DFT results

At the rev-vdW-DF2 level, gallium-site phosphorus in hexagonal GaTe (P63/mmc) (x_P = 25%) shows a calculated energy gap between occupied and unoccupied states of 0.000 eV.
According to rVV10, bismuth-site arsenic in kawazulite (Bi2Te2Se) (1 of 14 replaced) has a calculated energy gap between occupied and unoccupied states of 0.122 eV.